| Formula | Case | Functional | Remark | Result |
|---|---|---|---|---|
| freestanding (100)-oriented monoclinic ZrO2 (P21/c) thin film with a thickness of 6 cation layers | 3 H2O adsorbed on each surface per 28 Å² cell | r2SCAN+rVV10 | not checked against measurements | mean Bader charge of H2O bound to no cations (at the surface) 0.00 e |
| free-standing (011) slab of polar orthorhombic (Pca21) HfO2 with 4 cation layers | c-axis polarization, 37 Å² cell, 3 H2O added to each surface, 1 H⁺ relocated from the positively poled to the negatively poled surface | r2SCAN+rVV10 | not checked against measurements | mean Bader charge of H2O bound to no cations (at the polarization's negative face) 0.00 e; mean bond length of H2O bound to 1 cation (at the polarization's negative face) 2.24 Å; mean Bader charge of H2O bound to 1 cation (at the polarization's negative face) 0.02 e |